[r2SCAN] Co1 Fe2 Ni1 (3 3 1) [Fm-3m, no. 225]: electron work function = 4.38 eV